* Pd6Sb4Sr (space group P-6m2), K_Sr defect, 1 out of 6: r2SCAN meta-GGA density of states within about 0.4 eV of the Fermi level 0.421 states/eV per atom
* Al5BaPd2 (space group Immm): HISS computed band gap 0.00 eV
* PdSi3Sr (100) surface (space group I4mm), d_slab = 10.7 Å: optPBE-vdW (remark: doubtful: it includes the strain energy of another functional's geometry) surface energy 0.90 J/m²
* GaMg5Sn (space group P4/mmm), Si_Ga defect, 1 out of 8: r2SCAN meta-GGA lattice constant a 4.624 Å, lattice constant c 7.206 Å, mean distance from the doped site to its 8 nearest neighbours 2.772 Å, change in volume per atom -0.068 %
* Y3MnAl3Ge2 (space group P-62m), (10-10) surface, 6.0 Å film: r2SCAN meta-GGA (remark: not the ground state) net magnetic moment 0.39 μB per atom
* Al2GaTe3 (space group C2/m): PET-OMat-S (machine-learned potential) bulk modulus 46 GPa
* In3BiTe (space group P21/m), (010) surface, 7.1 Å film: DFT (PBEsol) surface energy 0.28 J/m²
* GaHfPt (space group P-62c), Sn_Ga defect, 1 out of 12: r2SCAN meta-GGA lattice constant a 7.139 Å, lattice constant c 7.093 Å, mean distance from the doped site to its 4 nearest neighbours 2.702 Å, change in volume per atom 1.034 %
* Ag2Au2Mg3 (0001) surface (space group R-3m), d_slab = 20.1 Å: r2SCAN+SOC (remark: doubtful: it includes the strain energy of another functional's geometry) surface energy 0.97 J/m²
* VPtGa (space group I4mm), (110) surface, 9.8 Å film: r2SCAN+SOC work function 4.50 eV
* Al3AsGa2Sb4 (010) surface (space group Cm), d_slab = 6.4 Å: rMS-RPBEl electron affinity 4.68 eV
* Na4Ag2SbBi (space group Amm2), neutral Bi-on-Na antisite (site 2 of 2), 32-atom cell, from the pure elements: r2SCAN+rVV10+SOC (remark: doubtful: it includes the strain energy of another functional's geometry) formation energy 1.42 eV
* MoP4Ta2W (11-20) surface (space group P-6m2), d_slab = 4.9 Å: HSE06 hybrid DFT work function 4.63 eV
* Ru2TaTi3 (space group P4/mmm), neutral Ru_Ti defect (8-fold site), pure-element reservoirs, 24-atom supercell: PET-OMat-S (machine-learned potential) formation energy 2.58 eV
* CoNi2Cu (space group P4/mmm): r2SCAN meta-GGA bulk modulus 200 GPa
* La4Rh3 (space group I-43d), neutral V_Rh defect, periodic cell with 28 atoms: HSEsol (remark: doubtful: the average over energy may be far from the value at the Fermi level itself, and can even change the other way) density of states within about 0.4 eV of the Fermi level 0.490 states/eV per atom